Relaxed structures from a DFT study of these cases:
- Mg on Ga's site with added H near the interface of Si3N4 on the polar faces of GaN
- Mg on Ga's site near the interface of Si3N4 on the polar faces of GaN

They can include metastable forms and reference structures, such as a clean host or a free molecule. Learned potentials proposed many of the starting structures, and made any amorphous part.

A periodic cell (Ga74H21MgN146Si50, charge +1), relaxed in r2SCAN:
292
Lattice="11.4786 0 0 -0.4415 11.4701 0 -0.2932 -0.2245 23.9293" pbc="T T T"
H 7.241 10.303 0.021
N 10.16 1.232 0.441
N 0.031 6.632 0.543
N 9.182 4.405 0.685
N 6.99 1.967 0.788
N 3.838 2.717 0.837
N 0.759 3.569 0.837
N 6.129 4.982 0.76
N 2.167 8.86 0.823
N 10.538 9.638 0.774
N 4.299 11.095 0.782
N 1.684 0.443 0.875
N 3.052 5.778 0.893
N 8.302 7.357 0.921
N 5.264 8.082 0.885
N 7.416 10.406 1.009
Ga 8.734 2.501 1.255
Ga 10.128 7.844 1.349
Ga 9.23 10.972 1.319
Ga 0.384 1.692 1.37
Ga 5.695 3.174 1.412
Ga 10.945 4.879 1.423
Ga 4.766 6.269 1.413
Ga 1.769 7.043 1.374
Ga 0.835 10.174 1.385
Ga 6.532 0.276 1.45
Ga 3.388 0.908 1.466
Ga 2.575 4.071 1.471
Ga 7.846 5.564 1.46
Ga 3.918 9.34 1.492
Ga 6.999 8.617 1.559
N 0.356 1.744 3.336
N 8.795 2.506 3.263
N 10.968 4.835 3.337
N 1.693 7.092 3.347
N 10.107 7.85 3.305
N 9.222 10.94 3.292
N 6.533 0.201 3.397
N 3.472 0.951 3.406
N 5.654 3.262 3.365
N 2.571 4.008 3.404
N 7.874 5.553 3.375
N 4.811 6.318 3.374
N 3.909 9.367 3.406
N 0.815 10.13 3.351
N 7.002 8.614 3.459
Ga 1.681 0.453 3.997
Ga 10.088 1.238 3.994
Ga 7.013 1.998 3.965
Ga 3.903 2.739 4.033
Ga 0.801 3.514 4.003
Ga 9.209 4.269 3.981
Ga 6.103 5.032 4.019
Ga 3.025 5.811 3.991
Ga -0.056 6.606 4.02
Ga 8.353 7.338 4.019
Ga 2.124 8.868 4.021
Ga 10.529 9.649 3.978
Ga 7.456 10.43 4.006
Ga 5.229 8.087 4.056
Ga 4.347 11.159 4.058
N 7.008 1.991 5.928
N 9.217 4.276 5.924
N 3.025 5.807 5.945
N 10.532 9.649 5.933
N 1.689 0.46 5.96
N 10.096 1.228 5.951
N 3.902 2.747 5.977
N 0.814 3.511 5.95
N 6.114 5.036 5.955
N -0.064 6.586 5.961
N 8.348 7.348 5.954
N 5.226 8.097 5.983
N 2.131 8.88 5.962
N 7.456 10.419 5.95
N 4.344 11.163 5.996
Ga 6.563 0.211 6.599
Ga 3.448 0.968 6.624
Ga 0.381 1.734 6.628
Ga 8.765 2.497 6.586
Ga 5.676 3.248 6.593
Ga 2.578 4.028 6.606
Ga 10.98 4.79 6.588
Ga 7.888 5.555 6.558
Ga 4.787 6.304 6.603
Ga 1.715 7.089 6.593
Ga 10.105 7.881 6.617
Ga 7.005 8.629 6.571
Ga 3.896 9.373 6.612
Ga 0.81 10.153 6.626
Ga 9.218 10.914 6.609
N 8.76 2.501 8.534
N 5.669 3.239 8.543
N 10.996 4.783 8.53
N 7.883 5.561 8.486
N 4.796 6.292 8.548
N 1.732 7.093 8.525
N 6.994 8.636 8.504
N 3.895 9.361 8.549
N 6.55 0.198 8.556
N 3.451 0.973 8.577
N 0.395 1.729 8.597
N 2.582 4.024 8.563
N 10.115 7.908 8.565
N 0.826 10.156 8.59
N 9.217 10.918 8.562
Ga 9.21 4.305 9.124
Ga -0.038 6.592 9.145
Ga 8.324 7.355 9.125
Ga 5.241 8.089 9.141
Ga 10.088 1.234 9.194
Ga 6.998 1.98 9.185
Ga 3.902 2.755 9.214
Ga 0.834 3.516 9.244
Ga 6.138 5.02 9.152
Ga 3.02 5.808 9.202
Ga 2.135 8.86 9.22
Ga 7.45 10.397 9.179
Ga 4.323 11.144 9.17
Ga 1.714 0.448 9.288
Ga 10.552 9.698 9.301
N 0.014 6.568 11.032
N 8.264 7.356 11.007
N 10.063 1.274 11.131
N 9.203 4.344 11.05
N 6.146 4.973 11.106
N 5.233 8.056 11.081
N 7.439 10.394 11.146
N 4.284 11.096 11.11
N 6.997 1.956 11.156
N 3.906 2.761 11.179
N 0.842 3.511 11.247
N 3.037 5.8 11.156
N 2.142 8.834 11.181
N 1.749 0.449 11.279
N 10.582 9.845 11.294
Ga 10.975 4.868 11.637
Ga 6.491 0.144 11.701
Ga 8.774 2.576 11.693
Ga 7.876 5.636 11.686
Ga 4.823 6.253 11.693
Mg 10.103 7.911 11.67
Ga 7.003 8.582 11.692
Ga 3.924 9.284 11.74
Ga 3.515 0.969 11.85
Ga 5.681 3.217 11.762
Ga 1.676 7.041 11.802
Ga 9.146 11.013 11.835
Ga 0.355 1.707 11.853
Ga 2.611 4.053 11.901
Ga 0.912 10.116 11.978
H 0.197 1.523 13.395
N 6.104 -0.051 13.533
H 3.879 1.152 13.457
N 8.922 2.955 13.555
N 10.789 5.191 13.583
N 8.088 5.793 13.625
N 5.043 6.089 13.607
N 6.979 8.295 13.604
N 9.99 7.787 13.668
N 4.053 8.663 13.75
N 2.975 4.282 13.82
N 1.411 7.1 13.75
N 9.02 -0.004 13.931
N 5.588 3.128 13.867
H -0.02 4.522 13.989
N 1.557 9.79 13.965
H 6.566 3.351 14.086
Si 9.152 4.57 14.078
H 4.26 9.604 14.121
Si 8.4 7.44 14.161
Si 5.499 7.62 14.199
Si -0.223 6.82 14.272
Si 4.603 4.632 14.368
Si 5.569 1.293 14.524
H 0.451 2.661 14.454
Si 2.382 8.323 14.479
H 9.324 10.966 14.464
Si 6.959 11.154 14.609
Si 8.817 1.703 14.701
N 0.549 3.399 15.16
N 7.23 1.354 15.258
Si 2.159 3.925 15.289
Si 0.884 10.579 15.253
N 1.512 0.79 15.498
N 10.661 10.632 15.682
N 9.199 4.337 15.751
N 4.64 0.45 15.891
N 10.083 1.834 15.905
N 3.341 2.747 15.855
N 5.689 7.638 15.914
N 8.46 7.856 15.875
N 6.581 10.164 15.93
N -0.378 6.776 16.032
N 4.728 4.818 16.099
Si 10.601 3.456 16.176
N 2.804 8.03 16.18
Si -0.12 0.795 16.273
Si 3.011 1.162 16.262
H 9.047 5.132 16.357
N 1.961 5.259 16.418
Si 7.03 8.581 16.453
Si 9.807 7.576 16.903
Si 4.376 7.918 16.911
N 1.282 10.02 16.901
Si 5.27 10.866 16.911
Si 4.547 3.329 16.983
H 6.413 2.029 17.052
Si 3.463 5.387 17.215
Si 0.496 5.747 17.169
Si -0.371 10.192 17.303
N 4.236 9.576 17.523
N 11.072 4.199 17.62
Si 2.5 9.16 17.611
N 5.685 2.326 17.711
H 6.814 6.037 17.842
N 2.583 1.347 17.914
N 10.304 8.906 17.949
N -0.147 0.313 18.003
N 9.401 6.429 18.1
N 4.074 6.69 18.112
N 6.849 0.108 18.175
N 3.501 3.985 18.196
N 7.074 8.758 18.163
H 1.975 0.63 18.286
N 0.607 6.738 18.606
H 8.739 2.131 18.655
Si 7.928 5.983 18.8
Si 2.672 2.715 18.938
Si 7.368 10.35 18.887
N 9.639 2.196 19.126
Si 10.06 3.875 19.056
Si 5.909 1.256 19.157
N 8.359 4.418 19.342
N 2.11 8.839 19.343
Si 10.358 0.676 19.421
Si 10.566 6.505 19.385
N 8.977 10.663 19.506
Si 10.108 9.289 19.65
Si 6.503 8.117 19.731
Si 4.283 6.27 19.837
N 4.977 -0.083 19.956
N 1.307 3.018 19.972
Si 1.609 7.258 19.955
N 3.825 2.281 20.107
N 10.937 4.966 20.081
N 5.43 4.891 20.164
N 2.571 5.849 20.278
N 7.501 6.852 20.255
N 9.9 7.764 20.33
N 4.895 7.915 20.284
N 6.641 9.747 20.327
N 6.402 2.465 20.361
Si 7.12 4.026 20.44
N 2.141 0.312 20.502
Si 1.134 4.644 20.619
N -0.028 9.88 20.603
Si 1.717 10.056 20.587
Si 3.774 0.726 20.797
Si 4.896 3.357 20.753
Si 4.781 9.726 20.815
N 10.986 0.927 21.137
Si 1.126 1.585 21.056
H -0.389 10.693 21.119
Si 8.694 7.365 21.482
H 0.17 8.227 21.53
N 0.707 7.36 21.569
N 3.134 9.871 21.682
Si 7.261 10.09 21.925
N 8.36 0.281 22.151
N 7.362 4.292 22.175
N 0.781 4.821 22.328
N 8.205 8.74 22.328
N 4.511 3.631 22.409
N 9.55 6.016 22.363
N 5.528 10.14 22.412
H 7.562 0.818 22.514
N 4.075 0.933 22.472
Si 9.8 1.253 22.503
N 1.669 2.284 22.545
N 10.121 3.029 22.518
H 5.49 6.112 22.556
Si -0.161 6.232 22.657
Si 8.968 4.389 22.841
Si 5.786 4.717 22.942
Si 3.429 2.399 23.048
Si 0.374 3.343 23.045
Si 4.051 10.823 22.965
H 1.932 8.63 23.73
H 10.168 9.395 23.683
H 7.951 7.29 23.841
H 5.013 7.916 23.795

A periodic cell (Ga74H21MgN146Si50, charge -1), relaxed in r2SCAN:
292
Lattice="11.4786 0 0 -0.4415 11.4701 0 -0.2932 -0.2245 23.9293" pbc="T T T"
H 7.248 10.304 0.021
N 10.162 1.232 0.443
N 0.034 6.63 0.545
N 9.185 4.405 0.685
N 1.688 0.433 0.835
N 6.994 1.966 0.79
N 3.839 2.715 0.838
N 0.764 3.567 0.836
N 6.134 4.981 0.762
N 2.169 8.858 0.827
N 10.541 9.636 0.779
N 4.303 11.093 0.781
N 3.059 5.778 0.856
N 8.306 7.357 0.923
N 5.266 8.08 0.888
N 7.42 10.406 1.01
Ga 8.739 2.499 1.252
Ga 10.136 7.841 1.348
Ga 9.235 10.973 1.318
Ga 6.53 0.276 1.447
Ga 0.405 1.679 1.359
Ga 5.694 3.172 1.408
Ga 10.952 4.876 1.42
Ga 4.753 6.263 1.411
Ga 1.786 7.03 1.366
Ga 0.843 10.184 1.385
Ga 3.372 0.903 1.456
Ga 2.585 4.089 1.464
Ga 7.847 5.563 1.459
Ga 3.918 9.339 1.49
Ga 7 8.616 1.557
N 0.358 1.743 3.332
N 8.798 2.505 3.264
N 10.97 4.834 3.336
N 1.695 7.091 3.347
N 10.109 7.849 3.306
N 9.224 10.939 3.294
N 6.534 0.199 3.396
N 3.475 0.95 3.402
N 5.656 3.262 3.364
N 2.573 4.005 3.402
N 7.877 5.552 3.376
N 4.816 6.319 3.377
N 3.912 9.366 3.406
N 0.816 10.125 3.356
N 7.004 8.614 3.458
Ga 1.683 0.452 3.992
Ga 10.094 1.239 3.993
Ga 7.014 1.998 3.962
Ga 3.903 2.736 4.03
Ga 0.806 3.51 3.999
Ga 9.213 4.269 3.98
Ga 6.103 5.032 4.019
Ga 3.027 5.808 3.986
Ga -0.05 6.605 4.019
Ga 8.355 7.338 4.019
Ga 2.124 8.864 4.021
Ga 10.533 9.647 3.98
Ga 7.458 10.43 4.006
Ga 5.231 8.085 4.057
Ga 4.346 11.159 4.057
N 7.009 1.99 5.927
N 0.814 3.511 5.948
N 9.217 4.275 5.923
N 3.026 5.806 5.943
N 10.531 9.648 5.934
N 1.69 0.459 5.957
N 10.096 1.227 5.951
N 3.904 2.745 5.976
N 6.116 5.035 5.955
N -0.064 6.586 5.959
N 8.348 7.347 5.953
N 5.227 8.097 5.984
N 2.133 8.879 5.963
N 7.457 10.418 5.951
N 4.345 11.161 5.995
Ga 6.563 0.21 6.603
Ga 3.448 0.967 6.626
Ga 0.383 1.734 6.63
Ga 8.766 2.496 6.588
Ga 5.676 3.247 6.596
Ga 2.578 4.027 6.606
Ga 10.982 4.789 6.591
Ga 7.888 5.554 6.563
Ga 4.787 6.302 6.605
Ga 1.716 7.088 6.595
Ga 10.106 7.88 6.621
Ga 7.006 8.628 6.577
Ga 3.896 9.372 6.616
Ga 0.811 10.153 6.627
Ga 9.219 10.913 6.614
N 8.759 2.501 8.533
N 5.67 3.24 8.541
N 10.994 4.783 8.528
N 7.882 5.56 8.486
N 4.795 6.292 8.546
N 1.73 7.093 8.523
N 6.994 8.635 8.506
N 3.895 9.36 8.55
N 6.55 0.198 8.558
N 3.451 0.971 8.575
N 0.394 1.729 8.595
N 2.58 4.023 8.559
N 10.114 7.907 8.563
N 0.826 10.154 8.587
N 9.216 10.916 8.563
Ga 9.209 4.307 9.133
Ga 8.325 7.352 9.136
Ga 10.087 1.233 9.199
Ga 6.997 1.981 9.193
Ga 3.901 2.755 9.221
Ga 6.137 5.021 9.164
Ga 3.018 5.807 9.209
Ga -0.039 6.592 9.154
Ga 5.24 8.087 9.15
Ga 2.134 8.859 9.229
Ga 7.449 10.396 9.19
Ga 4.322 11.143 9.18
Ga 1.713 0.445 9.293
Ga 0.833 3.517 9.252
Ga 10.553 9.696 9.311
N 0.008 6.571 11.033
N 8.264 7.354 11.012
N 10.059 1.271 11.132
N 9.2 4.345 11.052
N 6.141 4.974 11.109
N 3.029 5.8 11.148
N 5.231 8.058 11.082
N 4.283 11.097 11.114
N 6.994 1.96 11.158
N 3.903 2.76 11.173
N 0.836 3.511 11.244
N 2.142 8.835 11.182
N 7.435 10.397 11.152
N 1.745 0.446 11.272
N 10.583 9.845 11.29
Ga 6.487 0.149 11.714
Ga 8.774 2.579 11.7
Ga 10.971 4.873 11.652
Ga 7.872 5.639 11.715
Ga 4.811 6.254 11.704
Mg 10.102 7.913 11.702
Ga 7.002 8.578 11.704
Ga 5.673 3.22 11.775
Ga 1.672 7.039 11.816
Ga 3.922 9.284 11.756
Ga 9.147 11.008 11.844
Ga 3.506 0.973 11.861
Ga 0.354 1.706 11.851
Ga 2.605 4.057 11.92
Ga 0.912 10.114 11.993
H 0.201 1.509 13.39
N 6.102 -0.025 13.544
H 3.826 1.139 13.452
N 8.935 2.952 13.557
N 10.79 5.197 13.59
N 8.076 5.779 13.637
N 5.016 6.1 13.605
N 6.987 8.29 13.605
N 1.404 7.118 13.749
N 10.003 7.837 13.688
N 2.955 4.265 13.801
N 4.058 8.675 13.751
N 9.019 -0.004 13.935
N 5.582 3.132 13.864
H -0.015 4.539 14.004
N 1.575 9.816 13.963
H 6.554 3.377 14.088
Si 9.148 4.579 14.08
Si 8.426 7.428 14.148
H 4.262 9.613 14.129
Si 5.503 7.609 14.195
Si -0.235 6.852 14.262
Si 4.562 4.645 14.352
H 0.443 2.657 14.451
Si 2.379 8.329 14.478
H 9.32 10.961 14.468
Si 5.58 1.312 14.555
Si 6.958 11.16 14.617
Si 8.824 1.708 14.708
N 0.553 3.387 15.161
N 7.241 1.362 15.275
Si 2.176 3.897 15.266
Si 0.891 10.589 15.252
N 1.517 0.798 15.509
N 10.667 10.639 15.683
N 9.202 4.327 15.752
N 4.649 0.442 15.904
N 10.087 1.831 15.914
N 3.366 2.726 15.852
N 5.686 7.64 15.911
N 8.455 7.837 15.879
N 6.588 10.164 15.934
N -0.378 6.774 16.031
N 4.713 4.82 16.089
Si 10.609 3.455 16.172
N 2.799 8.035 16.178
Si -0.109 0.8 16.278
Si 3.017 1.164 16.28
H 9.051 5.123 16.356
N 1.958 5.24 16.406
Si 7.034 8.574 16.446
Si 9.807 7.572 16.895
Si 4.371 7.92 16.903
N 1.287 10.026 16.903
Si 5.268 10.853 16.915
Si 4.54 3.328 16.977
H 6.414 2.037 17.053
Si 3.454 5.381 17.203
Si 0.504 5.743 17.155
Si -0.367 10.192 17.299
N 4.247 9.569 17.54
N 11.073 4.195 17.619
Si 2.508 9.16 17.601
N 5.697 2.346 17.718
H 6.81 6.04 17.845
N 2.593 1.34 17.932
N 10.306 8.906 17.946
N -0.148 0.31 18.007
N 9.4 6.428 18.099
N 4.066 6.686 18.106
N 6.858 0.11 18.177
N 3.505 3.99 18.202
N 7.08 8.758 18.162
H 2.035 0.604 18.337
H 8.753 2.127 18.63
N 0.61 6.732 18.601
Si 7.929 5.985 18.798
Si 2.672 2.722 18.935
Si 7.372 10.349 18.883
Si 5.921 1.264 19.148
N 9.636 2.195 19.13
Si 10.061 3.877 19.051
N 8.353 4.417 19.338
N 2.109 8.841 19.342
Si 10.36 0.675 19.42
Si 10.569 6.502 19.377
N 8.979 10.661 19.512
Si 10.114 9.286 19.645
Si 6.502 8.117 19.723
Si 4.278 6.268 19.826
Si 1.608 7.259 19.947
N 4.979 -0.071 19.956
N 1.296 3.019 19.964
N 3.804 2.296 20.131
N 10.924 4.965 20.083
N 5.43 4.894 20.172
N 2.569 5.851 20.281
N 7.5 6.853 20.255
N 9.905 7.763 20.326
N 4.895 7.914 20.281
N 6.64 9.747 20.324
N 6.397 2.465 20.369
Si 7.115 4.028 20.437
N 2.143 0.311 20.514
Si 1.123 4.645 20.612
N -0.027 9.881 20.605
Si 1.719 10.055 20.586
Si 3.776 0.735 20.798
Si 4.894 3.361 20.756
Si 4.782 9.73 20.807
N 10.989 0.93 21.139
Si 1.13 1.591 21.054
H -0.387 10.695 21.119
Si 8.697 7.367 21.474
H 0.168 8.227 21.529
N 0.709 7.363 21.572
N 3.139 9.87 21.682
Si 7.262 10.089 21.92
N 8.364 0.28 22.151
N 7.366 4.293 22.176
N 0.775 4.824 22.324
N 8.207 8.741 22.326
N 4.519 3.632 22.416
N 9.548 6.021 22.368
N 5.531 10.142 22.41
H 7.565 0.817 22.511
N 4.079 0.934 22.475
Si 9.805 1.254 22.501
N 1.676 2.296 22.538
N 10.122 3.03 22.522
H 5.5 6.116 22.563
Si -0.16 6.233 22.652
Si 8.971 4.392 22.839
Si 5.789 4.718 22.942
Si 3.429 2.402 23.046
Si 0.382 3.348 23.044
Si 4.052 10.823 22.961
H 1.933 8.631 23.735
H 10.175 9.397 23.687
H 7.959 7.289 23.842
H 5.012 7.913 23.798

A periodic cell (Ga74H21MgN146Si50, net moment 1 μB), relaxed in r2SCAN:
292
Lattice="11.4786 0 0 -0.4415 11.4701 0 -0.2932 -0.2245 23.9293" pbc="T T T"
H 7.247 10.302 0.024
N 10.161 1.232 0.444
N 0.033 6.631 0.547
N 9.183 4.406 0.688
N 1.687 0.434 0.837
N 6.993 1.967 0.792
N 3.838 2.716 0.841
N 0.762 3.568 0.839
N 6.132 4.982 0.765
N 2.168 8.859 0.831
N 10.54 9.637 0.782
N 4.302 11.094 0.785
N 3.057 5.779 0.859
N 8.305 7.358 0.928
N 5.266 8.082 0.892
N 7.419 10.406 1.013
Ga 8.737 2.5 1.254
Ga 9.235 10.973 1.319
Ga 6.53 0.277 1.448
Ga 0.405 1.679 1.361
Ga 5.693 3.172 1.409
Ga 10.951 4.877 1.422
Ga 4.752 6.265 1.413
Ga 1.786 7.032 1.367
Ga 10.136 7.843 1.351
Ga 0.843 10.185 1.387
Ga 3.371 0.904 1.459
Ga 2.584 4.09 1.465
Ga 7.846 5.564 1.462
Ga 3.918 9.34 1.493
Ga 7 8.616 1.561
N 0.359 1.743 3.335
N 8.798 2.506 3.267
N 10.97 4.836 3.34
N 10.109 7.85 3.31
N 9.224 10.94 3.297
N 6.535 0.2 3.399
N 3.475 0.951 3.406
N 5.656 3.262 3.367
N 2.573 4.006 3.405
N 7.877 5.553 3.38
N 4.817 6.32 3.38
N 1.695 7.092 3.351
N 3.912 9.367 3.41
N 0.817 10.126 3.36
N 7.005 8.615 3.463
Ga 1.683 0.452 3.99
Ga 10.095 1.239 3.992
Ga 7.014 1.999 3.96
Ga 3.903 2.737 4.028
Ga 0.807 3.511 3.997
Ga 9.213 4.269 3.979
Ga 6.103 5.033 4.018
Ga 3.027 5.81 3.983
Ga -0.05 6.606 4.02
Ga 8.356 7.339 4.02
Ga 2.124 8.866 4.021
Ga 10.534 9.649 3.98
Ga 7.459 10.431 4.005
Ga 5.23 8.086 4.056
Ga 4.346 11.16 4.056
N 7.011 1.991 5.928
N 9.219 4.276 5.926
N 3.028 5.807 5.945
N 10.533 9.649 5.939
N 1.692 0.46 5.96
N 10.098 1.227 5.953
N 3.906 2.746 5.977
N 0.816 3.511 5.95
N 6.117 5.035 5.957
N -0.063 6.587 5.965
N 8.35 7.349 5.959
N 5.228 8.098 5.987
N 2.134 8.881 5.967
N 7.459 10.42 5.953
N 4.347 11.163 5.998
Ga 6.564 0.212 6.598
Ga 3.45 0.969 6.621
Ga 0.385 1.734 6.624
Ga 8.767 2.496 6.583
Ga 5.678 3.247 6.591
Ga 2.582 4.028 6.601
Ga 10.984 4.789 6.586
Ga 7.889 5.554 6.557
Ga 4.789 6.303 6.6
Ga 1.72 7.089 6.591
Ga 10.109 7.882 6.619
Ga 7.006 8.63 6.57
Ga 3.897 9.374 6.613
Ga 0.813 10.154 6.625
Ga 9.22 10.914 6.611
N 8.761 2.501 8.534
N 5.672 3.239 8.542
N 11 4.782 8.53
N 7.886 5.561 8.488
N 4.799 6.293 8.547
N 1.735 7.093 8.525
N 6.993 8.639 8.505
N 6.552 0.199 8.558
N 3.453 0.973 8.576
N 0.397 1.728 8.595
N 2.585 4.024 8.56
N 10.118 7.909 8.573
N 3.896 9.362 8.552
N 0.827 10.156 8.593
N 9.218 10.918 8.567
Ga 9.214 4.305 9.119
Ga -0.031 6.589 9.142
Ga 8.322 7.357 9.117
Ga 5.24 8.089 9.142
Ga 10.091 1.236 9.192
Ga 6.999 1.981 9.186
Ga 3.904 2.756 9.214
Ga 0.842 3.513 9.24
Ga 6.138 5.019 9.151
Ga 3.024 5.806 9.203
Ga 2.137 8.861 9.223
Ga 7.449 10.4 9.183
Ga 4.324 11.145 9.173
Ga 1.717 0.448 9.288
Ga 10.555 9.702 9.305
N 9.21 4.345 11.05
N 0.019 6.565 11.032
N 8.26 7.36 11.002
N 10.064 1.275 11.13
N 6.149 4.972 11.107
N 5.232 8.057 11.081
N 4.284 11.098 11.112
N 6.997 1.958 11.158
N 3.908 2.761 11.174
N 0.848 3.506 11.239
N 3.039 5.8 11.152
N 2.142 8.836 11.183
N 7.436 10.398 11.152
N 1.75 0.447 11.277
N 10.582 9.843 11.313
Ga 10.989 4.86 11.623
Mg 10.105 7.905 11.626
Ga 6.487 0.149 11.712
Ga 8.774 2.576 11.69
Ga 7.879 5.637 11.66
Ga 4.822 6.253 11.701
Ga 6.997 8.584 11.688
Ga 3.923 9.287 11.745
Ga 5.677 3.217 11.772
Ga 1.684 7.04 11.804
Ga 9.143 11.019 11.837
Ga 3.514 0.975 11.854
Ga 0.359 1.706 11.851
Ga 2.613 4.055 11.916
Ga 0.92 10.12 11.99
H 0.194 1.516 13.39
N 6.094 -0.038 13.542
H 3.859 1.152 13.459
N 8.926 2.959 13.552
N 10.82 5.174 13.58
N 8.154 5.817 13.605
N 5.061 6.087 13.606
N 9.971 7.701 13.639
N 6.97 8.296 13.603
N 2.955 4.283 13.804
N 1.411 7.116 13.75
N 4.052 8.669 13.751
N 9.011 0.004 13.937
N 5.576 3.132 13.859
H 0.011 4.497 13.985
N 1.561 9.805 13.967
H 6.549 3.355 14.094
Si 9.186 4.562 14.078
H 4.263 9.61 14.123
Si 8.36 7.449 14.184
Si 5.486 7.614 14.202
Si -0.178 6.774 14.29
Si 4.567 4.639 14.356
Si 5.547 1.302 14.54
H 0.453 2.639 14.463
Si 2.382 8.336 14.49
H 9.315 10.982 14.475
Si 6.947 11.174 14.619
Si 8.809 1.712 14.708
N 0.553 3.385 15.159
N 7.223 1.372 15.262
Si 2.177 3.898 15.271
Si 0.894 10.59 15.258
N 1.507 0.798 15.507
N 9.21 4.337 15.746
N 10.665 10.625 15.68
N 3.363 2.725 15.847
N 4.635 0.436 15.903
N 10.08 1.831 15.907
N 5.692 7.644 15.916
N 8.469 7.883 15.87
N 6.581 10.175 15.935
N -0.381 6.773 16.031
N 4.711 4.819 16.089
Si 10.611 3.448 16.179
N 2.8 8.034 16.181
Si -0.121 0.793 16.277
Si 3.008 1.164 16.283
H 9.065 5.128 16.359
N 1.953 5.244 16.404
Si 7.025 8.597 16.459
Si 9.81 7.58 16.911
Si 4.372 7.92 16.912
N 1.289 10.026 16.905
Si 5.26 10.861 16.923
Si 4.537 3.326 16.98
H 6.409 2.035 17.054
Si 3.452 5.383 17.206
Si 0.505 5.735 17.173
Si -0.363 10.192 17.306
N 4.246 9.568 17.541
N 11.069 4.197 17.62
Si 2.508 9.161 17.612
N 5.69 2.342 17.717
H 6.809 6.04 17.841
N 2.583 1.344 17.93
N 10.307 8.908 17.949
N -0.156 0.31 18.002
N 9.393 6.428 18.092
N 4.066 6.686 18.107
N 6.852 0.112 18.178
N 3.496 3.989 18.197
N 7.082 8.761 18.166
H 2.04 0.603 18.346
N 0.604 6.736 18.6
H 8.734 2.128 18.66
Si 7.922 5.984 18.802
Si 2.668 2.722 18.939
Si 7.367 10.355 18.891
N 9.635 2.195 19.125
Si 10.056 3.874 19.06
Si 5.91 1.266 19.155
N 8.351 4.418 19.339
N 2.104 8.841 19.345
Si 10.358 0.676 19.425
Si 10.564 6.501 19.381
N 8.977 10.662 19.51
Si 6.499 8.118 19.732
Si 10.108 9.288 19.654
Si 4.276 6.268 19.833
N 4.973 -0.074 19.956
N 1.294 3.02 19.967
Si 1.605 7.26 19.954
N 3.81 2.292 20.123
N 10.924 4.965 20.081
N 5.427 4.893 20.169
N 2.565 5.85 20.278
N 7.497 6.853 20.254
N 9.897 7.761 20.323
N 4.891 7.915 20.281
N 6.636 9.748 20.327
N 6.397 2.466 20.37
Si 7.113 4.029 20.442
N 2.139 0.312 20.512
Si 1.122 4.644 20.619
N -0.031 9.882 20.607
Si 1.715 10.057 20.593
Si 3.772 0.733 20.801
Si 4.893 3.36 20.759
Si 4.777 9.731 20.812
N 10.986 0.93 21.138
Si 1.127 1.591 21.059
H -0.391 10.697 21.121
Si 8.693 7.365 21.479
H 0.164 8.226 21.529
N 0.703 7.361 21.569
N 3.135 9.871 21.684
Si 7.257 10.091 21.925
N 8.36 0.281 22.151
N 7.363 4.295 22.177
N 0.772 4.825 22.326
N 8.204 8.742 22.324
N 4.515 3.633 22.416
N 9.546 6.021 22.368
N 5.526 10.143 22.411
H 7.562 0.82 22.509
N 4.075 0.935 22.476
Si 9.801 1.255 22.506
N 1.673 2.297 22.54
N 10.119 3.03 22.522
H 5.495 6.116 22.562
Si -0.163 6.233 22.658
Si 8.968 4.391 22.842
Si 5.786 4.719 22.947
Si 0.379 3.348 23.048
Si 4.048 10.825 22.967
Si 3.427 2.402 23.051
H 1.933 8.632 23.738
H 10.176 9.397 23.69
H 7.957 7.288 23.846
H 5.012 7.914 23.802
